DFT results

gaseous Co(O)H2, name: dihydridooxocobalt | ωB97M-V//ωB97X-D3(BJ) (remark: a ground state's spin is unsure) | Co 3d weight in the excess-electron MO of the relaxed anion 86 % | O 2p weight in the excess-electron MO of the relaxed anion 6 % | Co 4s weight in the excess-electron MO of the relaxed anion 5 % | RMS radius of the excess-electron orbital in the relaxed anion 1.0 Å
gaseous Co(CO)2(NO)(PH3), name: dicarbonyl(nitrosyl)(phosphine)cobalt | ωB97M-V//ωB97X-D3(BJ) (remark: spin-contaminated) | Co 3d weight in the excess-electron MO of the relaxed anion 62 % | N 2p weight in the excess-electron MO of the relaxed anion 14 % | O 2p weight in the excess-electron MO of the relaxed anion 6 % | RMS radius of the excess-electron orbital in the relaxed anion 1.6 Å
gaseous CoOCl, name: chlorooxocobalt | ωB97M-V//ωB97X-D3(BJ) | Co 3d weight in the excess-electron MO of the relaxed anion 56 % | Co 4s weight in the excess-electron MO of the relaxed anion 33 % | O 2p weight in the excess-electron MO of the relaxed anion 10 % | RMS radius of the excess-electron orbital in the relaxed anion 1.3 Å